Calculated properties

Crystal & System & Theory & Remark & Result \\
\hline
atomic F adsorbed on graphite(0001) & coverage of 0.77 nm⁻² & r²SCAN+rVV10 & not checked against measurements & binding energy to the surface (negative if bound) -1.55 eV; Ead referenced to 0.5 F2 -0.69 eV \\
NH3 adsorbed on a bare anatase TiO2(001) slab & molecular adsorbate, areal density 0.78 nm⁻² & HSE06-D3//r²SCAN+rVV10 & the real surface's reconstruction is left out; a bond of the surface opens & binding energy to the surface (negative if bound) -1.92 eV \\
EtOH adsorbed on a free monolayer of h-BN & molecular adsorbate, areal density 0.74 nm⁻² & RPBE-D3//r²SCAN+rVV10 & not checked against measurements & binding energy to the surface (negative if bound) -0.29 eV \\
atomic Cl on GaN(0001) with a 3:1 mix of NH2 and NH3 on the top-layer Ga atoms & coverage of 0.95 nm⁻² & HSE06-D3//r²SCAN+rVV10 & not checked against measurements; the slab has an unscreened polarization field & binding energy to the surface (negative if bound) -1.19 eV; Ead referenced to 0.5 Cl2 0.12 eV \\
surface-bound HN(CH3)2 on silicon-terminated NbSi2(10-12) & - & RPBE//rev-vdW-DF2 & the same calculation in rev-vdW-DF2 missed its lab check & ΔE_ads (negative for stable adsorption) -0.48 eV; formation energy w.r.t. CH4(g) + NH3(g) + H2(g) 1.72 eV \\
H2O adsorbed at the bare (001) face of monoclinic WO3 & molecular adsorbate, areal density 0.92 nm⁻² & HSE06-D3//r²SCAN+rVV10 & - & binding energy to the surface (negative if bound) -1.00 eV \\
RuO4 on Cl-terminated Si0.5Ge0.5(100)-(2×1), with one Cl per dimer atom & molecular adsorbate, areal density 0.82 nm⁻² & RPBE-D3//r²SCAN+rVV10 & not checked against measurements; one random arrangement of the alloy; at best metastable, as a reacted form is lower in r2SCAN+rVV10; a bond of the surface opens & binding energy to the surface (negative if bound) -1.22 eV \\
CH3 adsorbed on fluorinated monoclinic HfO2(-111), with 18.3 F per nm² & coverage 0.76 per nm², intact & HSE06-D3//r²SCAN+rVV10 & not checked against measurements; the surface is metastable, as it has a lower form & binding energy to the surface (negative if bound) -0.33 eV \\
SiMe3(OEt) adsorbed on amorphous Al2O3 with 7.2 OH per nm² & molecular adsorbate, areal density 0.90 nm⁻² & RPBE-D3//r²SCAN+rVV10 & not checked against measurements; one small patch, and a learned potential made the glass; the surface is metastable, as it has a lower form & binding energy to the surface (negative if bound) -1.10 eV \\
HF adsorbed on H-terminated Si(100)-(2×1) with one H per dimer atom & molecular adsorbate, areal density 0.85 nm⁻² & HSE06-D3//r²SCAN+rVV10 & not checked against measurements & binding energy to the surface (negative if bound) -0.18 eV \\
H2Se adsorbed on bare W(110) & coverage 0.88 per nm², intact & rev-vdW-DF2 & the same calculation in r2SCAN+rVV10 missed its lab check; at best metastable, as a reacted form is lower in r2SCAN+rVV10 & binding energy to the surface (negative if bound) -1.04 eV \\
hexafluorobutadiene adsorbed on fluorinated monoclinic ZrO2(-111), with 18.0 F per nm² & molecular adsorbate, areal density 0.75 nm⁻² & ωB97M-V//r²SCAN+rVV10 & not checked against measurements; the surface is metastable, as it has a lower form & binding energy to the surface (negative if bound) -0.65 eV \\
HCl adsorption on TiN(111) carrying a complete F overlayer in the positions of the next N plane & molecular adsorbate, areal density 1.08 nm⁻² & rev-vdW-DF2 & not checked against measurements; an idealized termination & binding energy to the surface (negative if bound) -0.12 eV \\
tBuCOOH adsorbed on bare θ-TaN(0001), ending in Ta & molecular adsorbate, areal density 1.12 nm⁻² & rev-vdW-DF2 & the same calculation in r2SCAN+rVV10 missed its lab check; the surface is metastable, as it has a lower form; at best metastable, as a reacted form is lower in r2SCAN+rVV10 & binding energy to the surface (negative if bound) -2.62 eV \\
WCl6 on Ir(111) bearing a (2×2) quarter layer of O at fcc sites & molecular adsorbate, areal density 0.98 nm⁻² & r²SCAN+rVV10 & not checked against measurements; partly dissociated, with a bond stretched by over 18%; at best metastable, as a reacted form is lower in r2SCAN+rVV10 & binding energy to the surface (negative if bound) -1.63 eV \\
RuCp2 adsorbed on β-Si3N4(0001) with 6.0 F and 6.0 NH per nm² & molecular adsorbate, areal density 0.67 nm⁻² & rev-vdW-DF2//r²SCAN+rVV10 & not checked against measurements & binding energy to the surface (negative if bound) -0.41 eV \\
SiHBr3 adsorbed on the Si-terminated (112) surface of tetragonal MoSi2 & - & RPBE//rev-vdW-DF2 & the same calculation in rev-vdW-DF2 missed its lab check & ΔE_ads (negative for stable adsorption) 0.24 eV; formation energy w.r.t. HBr(g) + SiH4(g) + H2(g) -1.82 eV \\
Si(nPr)Cl3 adsorbed on amorphous SiO2 with 2.1 OSiMe3 and 2.1 OH per nm² & molecular adsorbate, areal density 0.69 nm⁻² & RPBE-D3//r²SCAN+rVV10 & not checked against measurements; distant slab atoms move, so it may depend on the cell's size; one small patch, and a learned potential made the glass; the surface is metastable, as it has a lower form & binding energy to the surface (negative if bound) -0.63 eV \\
iPr-dad adsorbed on Al/Ni-terminated NiAl(110) & iPr-dad: 1,4-diisopropyl-1,4-diazabutadiene & RPBE//rev-vdW-DF2 & the same calculation in rev-vdW-DF2 missed its lab check & ΔE_ads (negative for stable adsorption) 0.01 eV; formation energy w.r.t. CH4(g) + NH3(g) + H2(g) 9.61 eV \\
surface-bound CH3CH2CH3 on silicon-terminated Mo3Si(110) & - & rev-vdW-DF2 & this method missed its lab check & ΔE_ads (negative for stable adsorption) -0.37 eV; reaction energy of formation from gaseous CH4 and gaseous H2 0.97 eV \\
MeOH adsorbed on 4H-SiC(0001), with one H on each top Si atom & coverage 1.02 per nm², intact & RPBE-D3//r²SCAN+rVV10 & not checked against measurements & binding energy to the surface (negative if bound) -0.19 eV \\
H2O* on PhEt-covered Ru(0001) (1.3 PhEt nm⁻²) & 1.59 nm² cell, PhEt: ethylbenzene & rev-vdW-DF2 & this method missed its lab check on clean surfaces & ΔE_ads (negative for stable adsorption) -0.54 eV \\
AlH3(N(CH3)3) adsorbed on Al-terminated RuAl(100) precovered with 2.5 acac per nm² & 1.61 nm² cell, acac: acetylacetonate & RPBE//rev-vdW-DF2 & the same calculation in rev-vdW-DF2 missed its lab check on clean surfaces & ΔE_ads (negative for stable adsorption) 0.33 eV \\
AlMe3 adsorbed on fluorinated bixbyite Y2O3(111), with 3.1 bridging F per nm² & molecular adsorbate, areal density 0.52 nm⁻² & RPBE-D3//r²SCAN+rVV10 & not checked against measurements; counts from the monomer, though the vapour can be largely dimers & binding energy to the surface (negative if bound) -2.03 eV \\
MgCp2 adsorbed on bare Rh(111) & coverage 1.01 per nm², intact & rev-vdW-DF2 & the same calculation in r2SCAN+rVV10 missed its lab check; partly dissociated, with a bond stretched by over 18%; at best metastable, as a reacted form is lower in r2SCAN+rVV10 & binding energy to the surface (negative if bound) -2.37 eV \\
Si(CH3)3(OCH(CH2N(CH3)2)(CH3)) adsorbed on Ni(111) & - & r²SCAN+rVV10//rev-vdW-DF2 & the same calculation in rev-vdW-DF2 missed its lab check & ΔE_ads (negative for stable adsorption) -1.76 eV; formation energy w.r.t. CH4(g), NH3(g), H2O(g), SiH4(g) and H2(g) 3.24 eV \\
HfCl4/freestanding 1L-MoS2 with V_S in the top S plane at a concentration of 1 per 16 sites of that plane & molecular adsorbate, areal density 0.72 nm⁻² & r²SCAN+rVV10 & not checked against measurements & binding energy to the surface (negative if bound) -0.52 eV \\
acetylacetone (enol) adsorbed on bare Cu(100) & molecular adsorbate, areal density 0.99 nm⁻² & r²SCAN+rVV10 & this method missed its lab check & binding energy to the surface (negative if bound) -0.95 eV \\
H2 adsorbed on Si-terminated ZrSi2(021) (axes c < a < b) & - & rev-vdW-DF2 & this method missed its lab check & ΔE_ads (negative for stable adsorption) -0.14 eV \\
surface-bound Al(C2H5)2Cl on aluminum-terminated Al3Ta(110) & - & optB88-vdW//rev-vdW-DF2 & the same calculation in rev-vdW-DF2 missed its lab check; some starts fell apart, so it may be short-lived & ΔE_ads (negative for stable adsorption) -1.69 eV; formation energy relative to Al(s), CH4(g), HCl(g) and H2(g) -0.19 eV \\
GaEt3 adsorbed on hydroxylated wurtzite ZnO(0001), with 5.6 bridging OH per nm² & coverage 0.92 per nm², intact & RPBE-D3//r²SCAN+rVV10 & not checked against measurements; the slab has an unscreened polarization field; at best metastable, as a reacted form is lower in r2SCAN+rVV10; a bond of the surface opens & binding energy to the surface (negative if bound) -1.80 eV \\
SiCl3OCH(CH2N(CH3)2)(CH3) surface species on (100)-oriented, Ni-terminated delta-Ni2Si (axes chosen so that b < a < c) & - & RPBE//rev-vdW-DF2 & the same calculation in rev-vdW-DF2 missed its lab check & ΔE_ads (negative for stable adsorption) 0.02 eV; formation energy (against CH4(g), NH3(g), H2O(g), SiH4(g), HCl(g) and H2(g)) 3.02 eV \\